DFT results

When the reaction P-O + H2O → P-OH + H-O of one molecule with one P-O bond in B/P co-doped amorphous silica (3 B and 2 P per 14 Si, Si28B6P4O75 supercell) (product structure for a typical bond of length 1.56 Å, where the P under attack has 4 O neighbors and the departing O has 1 P and 1 Si, at 151° to the bond) is calculated with r2SCAN+rVV10 (remark: the glass is a bond-switching model), the q_Bader(attacked P) is 3.76 e, the net Bader charge on the departing O is -1.52 e, the atoms-in-molecules (AIM) net charge of the molecule's oxygen is -1.43 e and the transferred-H Bader charge is 0.70 e.